First-principles data

crystal	space group	case	theory	volume [Å³/atom]
Ag2 As4 Ca3 Sn2	No. 164	(0001) in-plane biaxial strain of +0.5%	r²SCAN+rVV10	25